Computed values

When (O$_{2}$)_i in a-InGaO (In:Ga = 1:5) (cavity-adjacent position occupied in the 0 charge state by spin-triplet O$_{2}$, both O atoms uncoordinated by metal) is calculated with HSE06 (remark: a learned potential made the glass; not checked against measurements, and a related check on crystals missed; one site in one model), the (-/0) CTL below the CBM is 1.07 eV.
When [Zn(C$_{3}$H$_{4}$N$_{2}$)(H$_{2}$O)$_{5}$]²⁺ dissolved in water (octahedral, singlet, ligand bound by 1 ring N, protonated at ring N; ligand, in any protonation state: pyrazole) is calculated with B3LYP-D4/C-PCM with no outer waters, the highest harmonic frequency is 3828 1/cm.
When As on Si's site next to a vacancy of Si in diamond cubic Si in Fd-3m (in its lowest form at each charge) is calculated with HSE06 (remark: the spin is unsure), the lowest principal value of the elastic dipole tensor for q = -1, E$_{F}$ = E$_{VBM}$ (positive = expansive) is -28.6 eV, the intermediate principal value of the elastic dipole tensor (positive = expansive) for charge state -1, Fermi level at the VBM is -9.1 eV and the highest principal component of the elastic dipole tensor, P$_{max}$ (charge state -1, Fermi level at the valence band maximum, positive for expansion of the host) is -3.7 eV.
When an O atom (neighbours Ga at 1.85 Å (which has 3 O), In at 2.05 Å (5 O), In at 2.14 Å (5 O); 5.68 Å from the defect) at an O vacancy holding one H (charge 0; as H on metal; the missing O was bonded to 1 Ga and 3 Zn; nearest metals Ga at 1.6 Å, Zn at 1.8 Å, Zn at 2.2 Å, Zn at 3.7 Å and Zn at 3.8 Å) in amorphous InGaZnO4 of low density (4.75 g/cm³) is calculated with r²SCAN (remark: not checked against measurements; a learned potential made the glass; this form is never the stable one in HSE06), the Fermi contact coupling A$_{iso}$ of ¹⁷O is -60.7 MHz, the smallest-magnitude principal value of the ¹⁷O hyperfine tensor is -51.5 MHz, the principal ¹⁷O hyperfine coupling constant of intermediate magnitude is -52.0 MHz and the ¹⁷O hyperfine coupling A$_{zz}$ (largest-magnitude principal value) is -78.5 MHz.
When a neutral Kr atom interacting with a neutral Nb atom in vacuum (lowest-energy state found, separate α and β spatial orbitals) is calculated with scalar-relativistic r2SCAN, the net number of unpaired electrons at 1.3 Å is 1, the net number of unpaired electrons at 1.4 Å is 3, the net number of unpaired electrons at 1.5 Å is 3, the net number of unpaired electrons at 1.6 Å is 5, the net number of unpaired electrons at 1.8 Å is 5 and the net number of unpaired electrons at 2 Å is 5.
We ran HSE06 on r2SCAN geometries on an O atom (bonded to 1 In and 2 Ga; 3.45 Å from the defect) at an O vacancy (charge +2; the missing O was bonded to 2 In, 1 Ga and 1 Zn; nearest metals Ga at 2.1 Å, In at 2.3 Å, Zn at 2.5 Å, In at 2.7 Å and Ga at 3.6 Å) in amorphous In-Ga-Zn oxide (In:Ga:Zn = 1:3:2) (remark: such values missed their lab check; a learned potential made the glass; includes a lasting rearrangement of the glass) and found that its ¹⁷O C_Q is 5.41 MHz.
We ran DD-r2SCAN on a germanium-on-silicon substitution in beta-silicon nitride (spin state with total moment 1 μB for defect charge -1 and 0 μB for defect charge -2) (remark: one charge is never the lowest (negative U); it has rearranged away from the named sites; one vibration describes it poorly; such barriers missed their lab check, and real ones can be far lower) and found that its classical barrier for electron capture at charge state -1 (configuration-coordinate diagram) is 0.17 eV, its activation barrier for capture of an electron at charge -1, Marcus model is 0.00 eV and its E$_{b}$ (Marcus), hole capture, q = -2 is 0.47 eV.
When the reaction RuCp2 → Ru(C5H5)* + C5H5* (RuCp2 = bis(cyclopentadienyl)ruthenium) on TiN (100), bare (1.16 nm² surface unit cell) is calculated with RPBE//r2SCAN+rVV10 (remark: r2SCAN+rVV10 missed its lab check on barriers; a structure isn't fully relaxed), the E$_{TS}$ − E$_{IS}$, with the adsorbed state as initial state (IS) is 2.57 eV and the energy of the transition state with respect to the separated reactants is 2.90 eV.
When a neutral Kr atom interacting with a neutral Bi atom in vacuum (lowest-energy state found, separate α and β spatial orbitals) is calculated with scalar-relativistic r2SCAN, the ⟨S**2⟩ at r = 1.4 Å is 0.76, the ⟨S**2⟩ at r = 1.5 Å is 0.76, the ⟨S**2⟩ at r = 1.6 Å is 0.76, the ⟨S**2⟩ at r = 1.8 Å is 0.75, the ⟨S**2⟩ at r = 2 Å is 0.75 and the ⟨S**2⟩ at r = 2.2 Å is 0.75.
We ran TASK on Cu on In's site near the interface of amorphous Al2O3 on bixbyite In2O3(001) (3.7 Å into the bixbyite In2O3 from interface 1) (remark: one site in one model; shallow levels aren't counted) and found that its equilibrium charge state (E$_{F}$ at the VBM of bixbyite-phase In$_{2}$O$_{3}$) is 0.00 e and its energetically favored defect charge for a Fermi energy at the bottom of the bixbyite In$_{2}$O$_{3}$ conduction band is -1 e.
When C$_{2}$H$_{2}$ on O-precovered Ru(0001) (quarter monolayer, hcp hollows, 2×2 periodicity) (non-dissociative adsorption, θ = 0.99 nm⁻²) is calculated with r2SCAN+rVV10 (remark: not checked against measurements), the adsorbate binding energy E$_{b}$ (more negative = stronger binding) is -2.81 eV.
We ran PBEsol on Ru self-diffusion along the coincidence interface of Ru(0001) with β-Si3N4(0001) (25:3 surface unit cells, twist angle 30°, in-plane strain in Si$_{3}$N$_{4}$ of 2.6% and 2.6%) (remark: the same calculation in r2SCAN missed its lab check; an idealized interface) and found that its Q = E$_{f}$ + E$_{m}$ along [2-1-10] (E$_{f}$ = 0 if no defect must form) is 3.35 eV, its Q = E$_{f}$ + E$_{m}$ along [01-10] (E$_{f}$ = 0 if no defect must form) is 3.35 eV and its minimum activation energy over directions, referenced to bulk diffusion is -2.22 eV.